When Ge4TeSe3 [R3m] (at 8 GPa) is calculated with PBE (remark: without LO-TO splitting), the highest phonon wavenumber at q = 0 (without LO–TO splitting) is 171 1/cm.